monoclinic Mg8Pd2Zn (#12) was studied in r2SCAN, where its shear modulus equals 26.0 GPa, its Young's modulus equals 67.3 GPa, its Poisson ratio equals 0.29, its density equals 3.75 g/cm³, its hydrostatic bulk modulus equals 53.0 GPa and its universal anisotropy index equals 0.96. ThIrSi3 (I4mm) was studied in r2SCAN, where its plasma frequency equals 3.77 eV, its rms Fermi velocity equals 5.26 ×10⁵ m/s, its resistivity times mean free path equals 20.0 ×10⁻¹⁶ Ω m², its lowest plasma frequency equals 2.77 eV, its highest plasma frequency equals 4.17 eV and its resistivity times mean free path along best axis equals 17.3 ×10⁻¹⁶ Ω m². Within r2SCAN, tetragonal Rb4MgH6 (#128) is found to have a mean Bader charge (Rb) of 0.79 e, a mean Bader charge (Mg) of 1.65 e and a mean Bader charge (H) of -0.80 e. orthorhombic Ca2NpO5 (#63) was studied in r2SCAN, where its mean electron effective mass equals 5.40 m_e. Rb2AsF5 (Cmcm) was studied in r²SCAN shifted to the HSE06 gap, where its refractive index at 589 nm (along a) equals 1.58, its refractive index at 589 nm (along b) equals 1.51 and its refractive index at 589 nm (along c) equals 1.57. geigerite Mn5(HAsO4)2(AsO4)2·10H2O was studied in r²SCAN+U, where its electrons per atom (filled shells, As 4p) equals 1.2, its band centre from the valence band top (filled shells, As 4p) equals -6.15 eV, its electrons per atom (filled shells, O 2p) equals 5.1 and its band centre from the valence band top (filled shells, O 2p) equals -4.52 eV. orthorhombic AgGe2Te3 (#71) was studied in r²SCAN+rVV10, where its states at Fermi level with spin-orbit coupling equals 0.40 per eV per atom. Within r²SCAN+U, monoclinic Na2CdUCl8 (#10) is found to have an energy above hull of 29 meV/atom and a density of 3.41 g/cm³.